Calculated properties

LDA run on K2NaScF6 in I4/m, (100) surface, 11.9 Å film finished: E_vac − E_CBM = 2.22 eV
r2SCAN+D3(BJ)-ATM run on monoclinic Zn4SnGeO8 in C2/m, #12 finished: calculated maximum bandgap in the neighbourhood of the Fermi energy = 1.714 eV, calculated occupied-unoccupied gap = 1.714 eV